Simulation summary

Q: What does CCSD(T)//ωB97X-D3(BJ) give for the gas-phase dissociative electron attachment e⁻ + Ta(NtBu)(NH2) → Ta(NtBu) + NH2⁻ (remark: not checked against measurements; spin-contaminated)?
A: The Eth (thermochemical, 0 K) is 3.37 eV.

Q: What does CCSD(T)//ωB97X-D3(BJ) give for the gas-phase dissociative ionization e⁻ + AlMe2(dmp) → AlMe2⁺ + dmp + 2 e⁻ (dmp: 3-dimethylaminopropyl) (remark: not checked against measurements)?
A: The Eth (thermochemical, 0 K) is 10.64 eV.

Task: estimate the ωB97M-V//ωB97X-D3(BJ) result for the gas-phase ion-pair formation e⁻ + Hf(NMe2)3(OSiH3) → Hf(NMe2)3⁺ + SiH3O⁻ + e⁻ (remark: not checked against measurements).
Answer: Eth (thermochemical, 0 K) 8.28 eV

Q: What does r²SCAN-D4//ωB97X-D3(BJ) give for the gas-phase dissociative electron attachment e⁻ + Sn(hmds)(OH) → Sn(OH) + hmds⁻ (hmds: bis(trimethylsilyl)amido) (remark: not checked against measurements)?
A: The Eth (thermochemical, 0 K) is 0.88 eV.

Task: estimate the PBE0-D3(BJ)//ωB97X-D3(BJ) result for the gas-phase dissociative ionization e⁻ + BMe2(tBu) → BMe2⁺ + tBu + 2 e⁻ (remark: not checked against measurements).
Answer: Eth (thermochemical, 0 K) 9.81 eV

Q: What does PBE0-D3(BJ)//ωB97X-D3(BJ) give for the gas-phase dissociative ionization e⁻ + SiH3(NMe2) → SiH3 + NMe2⁺ (rearranged) + 2 e⁻ (remark: not checked against measurements)?
A: The Eth (thermochemical, 0 K) is 9.49 eV.

Q: What does r²SCAN-D4//ωB97X-D3(BJ) give for the gas-phase dissociative electron attachment e⁻ + SbMe2(tBu) → SbMe(tBu)⁻ + CH3 (remark: not checked against measurements)?
A: The Eth (thermochemical, 0 K) is 1.36 eV.

Q: What does B2GP-PLYP-D3(BJ)//ωB97X-D3(BJ) give for the gas-phase dissociative ionization e⁻ + Y(NH2)(NEtMe)2 → Y(NEtMe)2⁺ (rearranged) + NH2 + 2 e⁻ (remark: not checked against measurements)?
A: The Eth (thermochemical, 0 K) is 8.96 eV.